{"compound": "rock-salt AgCl", "space_group": "Fm-3m", "system": "(110) surface, 9.6 Å film", "method": "DFT (PBEsol)", "electron affinity [eV]": 4.68, "observed": "AgCl (Fm-3m): electron affinity 3 eV"}